Computed values

With HSE06 at r2SCAN's lattice, we obtain for a nearest-neighbor O$_{i}$–H$_{i}$ pair in c-Si (Cs geometry, charge q = +1) an average H–Si bond length (2 bonds of the defect H, 64-site supercell, single k-point) of 1.602 Å and an average O–Si bond length (2 bonds of the defect O, 64-site supercell, single k-point) of 1.631 Å.